First-principles data

We ran DFT-LDA on a neutral Sb-site vacancy (V_Sb) in Sc₁₀Sn₃Sb₃ (P6̄2m, no. 189) (32-atom simulation cell, with respect to the elemental phases) (remark: doubtful: it includes the strain energy of another functional's geometry) and found that its ΔEf is 4.43 eV.
When neutral Zr on the Ga site (Zr_Ga) (11-fold site) in ZrMnGa₅ (P4/mmm, no. 123) (28-atom simulation cell, with respect to the elemental phases) is calculated with r²SCAN, the ΔEf is 0.21 eV.
When a neutral Te interstitial in Ni6AlTe2 (Cm) (36-atom cell, from the pure elements) is calculated with GAM (remark: doubtful: it includes the strain energy of another functional's geometry), the ΔEf is 2.23 eV.
We ran DFT-LDA on a neutral In-site vacancy (V_In) (site 2 of 2) in InAl₂As₃ (P1, no. 1) (24-atom simulation cell, with respect to the elemental phases) (remark: doubtful: it includes the strain energy of another functional's geometry) and found that its ΔEf is 3.35 eV.
When neutral Se on the Ge site (Se_Ge) (site 6 of 6) in Ge₆SSe₄Te (P1, no. 1) (24-atom simulation cell, with respect to the elemental phases) is calculated with r²SCAN (remark: doubtful: it relaxed to a cell whose proportions differ from the given one's by over 8%), the ΔEf is 1.31 eV.
We ran GGA-PBEsol on a neutral Ir-site vacancy (V_Ir) (next to 10 Ir and 2 Mo) in MoIr₇ (Fm3̄m, no. 225) (32-atom supercell, Ir-rich conditions) (remark: doubtful) and found that its ΔEf is 2.62 eV.
When a neutral F interstitial in GaB4P5 (Imm2) (30-atom cell, from the pure elements) is calculated with GGA-PBEsol, the ΔEf is 0.42 eV.
When a neutral Sn-site vacancy (V_Sn) (site 3 of 5) in Mg₃Sn₅O₈ (Pm, no. 6) (32-atom simulation cell, with respect to the elemental phases) is calculated with DFT-LDA (remark: doubtful: it includes the strain energy of another functional's geometry), the ΔEf is 2.45 eV.
When a neutral O interstitial in ZrRu2Sn (P4/mmm) (32-atom cell, from the pure elements) is calculated with GGA-PBEsol, the ΔEf is -0.75 eV.
We ran HSE on neutral Cr on the Zn site (Cr_Zn) (3-fold site) in CrZnSF₅ (P1, no. 1) (32-atom simulation cell, with respect to the elemental phases) and found that its ΔEf is -0.85 eV.
We ran HSE on a neutral La vacancy in LaScO3 (P-6m2) (45-atom cell, from the pure elements) (remark: doubtful: it includes the strain energy of another functional's geometry) and found that its ΔEf is 10.75 eV.
When a neutral Sb-site vacancy (V_Sb) in K₂LiSb (Cmcm, no. 63) (32-atom simulation cell, with respect to the elemental phases) is calculated with r2SCAN+rVV10, the ΔEf is 3.54 eV.
We ran GGA-PBEsol on a neutral Fe vacancy in BaMnFeAs2 (I-4m2) (25-atom cell, from the pure elements) (remark: doubtful) and found that its ΔEf is 0.61 eV.
We ran GGA-PBEsol on a neutral S vacancy (next to 4 Sc) in YSc4CuS8 (R3m) (28-atom cell, from the pure elements) and found that its ΔEf is 4.40 eV.
We ran GGA-PBEsol on a neutral Fe-site vacancy (V_Fe) (next to 5 Ni and 7 Pt) in Fe₃Pt₄PdNi₄ (Pm, no. 6) (24-atom simulation cell, with respect to the elemental phases) and found that its ΔEf is 1.34 eV.
We ran rev-vdW-DF2 on a neutral native Cd interstitial (Cdᵢ) in SrCdSbBr (R3̄m, no. 166) (32-atom simulation cell, with respect to the elemental phases) and found that its ΔEf is 1.21 eV.
When a neutral Sb vacancy (next to 2 Al, 2 Ga and 4 Sb) in Ga3AlN2Sb2 (P1) (32-atom cell, from the pure elements) is calculated with HSE (remark: doubtful: it includes the strain energy of another functional's geometry), the ΔEf is 0.88 eV.
When a neutral S-site vacancy (V_S) (next to 1 Hf, 1 Sn and 1 Zr) in HfZrSn₂S₈ (C2/m, no. 12) (24-atom simulation cell, with respect to the elemental phases) is calculated with r²SCAN, the ΔEf is 1.96 eV.
When a neutral Ag-site vacancy (V_Ag) in LiSr₂AgO₄ (P4/mmm, no. 123) (32-atom simulation cell, with respect to the elemental phases) is calculated with r²SCAN, the ΔEf is 3.96 eV.
We ran r2SCAN+rVV10 on a neutral native Sn interstitial (Snᵢ) in SnSi₂Ge₃ (Cc, no. 9) (36-atom simulation cell, with respect to the elemental phases) (remark: doubtful) and found that its ΔEf is 4.35 eV.
We ran PET-OMat-S (machine-learned potential) on a neutral Zn-site vacancy (V_Zn) (next to 4 Ag, 2 La and 6 Zn) in LaAg₅Zn₇ (C2, no. 5) (26-atom simulation cell, with respect to the elemental phases) and found that its ΔEf is 0.50 eV.
We ran r²SCAN on a neutral Ni vacancy in La2Ru3Ni (R-3m) (24-atom cell, from the pure elements) and found that its ΔEf is 1.39 eV.
We ran rVV10 on a neutral native Mo interstitial (Moᵢ) in W₃MoS₂Se₆ (P6̄m2, no. 187) (36-atom simulation cell, with respect to the elemental phases) and found that its ΔEf is 3.16 eV.
When a neutral Se-site vacancy (V_Se) (site 1 of 5) in a sheet of InGa₅TeSe₅ (36-atom simulation cell, with respect to the elemental phases) is calculated with DFT-LDA (remark: doubtful: it includes the strain energy of another functional's geometry), the ΔEf is 2.68 eV.
When neutral Cu on the vanadium site (Cu_V) in Cu₃VS₄ (I4̄2m, no. 121) (32-atom simulation cell, with respect to the elemental phases) is calculated with GGA-PBEsol, the ΔEf is 2.73 eV.
When a neutral Ta-site vacancy (V_Ta) (site 2 of 2) in YScTa₂O₈ (P2, no. 3) (24-atom simulation cell, with respect to the elemental phases) is calculated with r²SCAN, the ΔEf is 18.00 eV.
When a neutral Se-on-I antisite (site 1 of 2) in Ba4PdSeI2 (P2/m) (32-atom cell, from the pure elements) is calculated with GGA-PBEsol, the ΔEf is -0.70 eV.
We ran r²SCAN on a neutral Nb-on-Cu antisite in NbRh2Cu (P4/mmm) (32-atom cell, from the pure elements) and found that its ΔEf is 0.74 eV.
When a neutral Cu-site vacancy (V_Cu) (next to 1 Au, 1 In and 6 Sn) in Au₂Cu₃InSn₆ (R3̄, no. 148) (24-atom simulation cell, with respect to the elemental phases) is calculated with GGA-PBEsol, the ΔEf is 0.13 eV.
When a neutral Ga vacancy (site 2 of 3) in InGa6P7 (P1) (28-atom cell, from the pure elements) is calculated with HSE (remark: doubtful: it includes the strain energy of another functional's geometry), the ΔEf is 5.20 eV.
We ran DFT-LDA on a neutral native La interstitial (Laᵢ) in LaZn₂Al₂ (I4/mmm, no. 139) (25-atom simulation cell, with respect to the elemental phases) (remark: doubtful: it includes the strain energy of another functional's geometry) and found that its ΔEf is 5.47 eV.
We ran r2SCAN+SOC on neutral Mg on the Pd site (Mg_Pd) (site 2 of 4) in MgZr₂Pd₉ (P4/mmm, no. 123) (24-atom simulation cell, with respect to the elemental phases) (remark: doubtful: it includes the strain energy of another functional's geometry) and found that its ΔEf is 0.47 eV.